Calculated properties

Q: What does r2SCAN+rVV10 give for an In2Ga4SeS5(11-3) slab (space group Cc)?
A: The surface energy γ is 0.7 J m-2.

Q: What does DFT-r2SCAN give for a Sr3NTe(110) slab (space group Pm-3m)?
A: The surface energy γ is 0.2 J m-2.

Task: estimate the DFT-r2SCAN result for a Ba2BiNbO6(11-20) slab (space group R-3) (remark: may be polar).
Answer: surface energy γ 1.1 J m-2

Task: estimate the DFT-r2SCAN result for a Ti3Os5Ge2(11-20) slab (space group R-3m).
Answer: surface energy γ 2.6 J m-2

Task: estimate the DFT-r2SCAN result for the (110) surface of CdIn2GeN4 (space group Pmn21).
Answer: surface energy γ 1.4 J m-2

Q: What does DFT-r2SCAN give for the (001) surface of TlCoRhO4 (space group Pnma)?
A: The surface energy γ is 0.2 J m-2.

Q: What does r2SCAN+rVV10 give for the (0001) surface of In3Te2 (space group P-3m1)?
A: The surface energy γ is 0.1 J m-2.

Q: What does DFT-PBEsol give for a Ni4CdGa3Bi(001) slab (space group P4/nmm) (spin-unpolarized)?
A: The surface energy γ is 0.3 J m-2.

Q: What does r2SCAN+rVV10 give for the (102) surface of chalcopyrite LiInTe2 (space group I-42d)?
A: The surface energy γ is 0.5 J m-2.

Q: What does r2SCAN+rVV10 give for a RbRh4Ge3(001) slab (space group P4/mmm)?
A: The surface energy γ is 0.5 J m-2.

Task: estimate the DFT-r2SCAN result for a Sr2ScInO4F2(012) slab (space group P21/c).
Answer: surface energy γ 1.0 J m-2

Q: What does DFT-r2SCAN give for the (170) surface of TaMoB3 (space group Cmcm)?
A: The surface energy γ is 2.3 J m-2.

Q: What does DFT-r2SCAN give for a Fe8Ga(201) slab (space group C2/m)?
A: The surface energy γ is 2.4 J m-2.

Q: What does DFT-r2SCAN give for the (316) surface of TiW2MnFe5Al3 (space group I-4m2) (no spin) (remark: may be polar)?
A: The surface energy γ is 3.7 J m-2.

Q: What does DFT-r2SCAN give for the (100) surface of Sc2Zr3CoNi4Sn5 (space group C2)?
A: The surface energy γ is 1.8 J m-2.

Task: estimate the r2SCAN+rVV10 result for the (100) surface of PbLa3Sb4Se4S8 (space group Pm).
Answer: surface energy γ 0.4 J m-2